Compound; System; Method; Remark; Energy of the initial state relative to the neutral passivated site alone and H2S in the gas [eV]; Energy of the transition state relative to the neutral passivated site alone and H2S in the gas [eV]
a Si dangling bond (backed by three O) near the interface of SiO2 on Si0.75Ge0.25(001) strained to Si; 3.6 Å into the amorphous SiO2 from interface 2, total charge 0, reaction: Si-H + H2S → Si-SH + H2; HISS; "one path at one site in one model; not checked against measurements"; 0.24; 2.27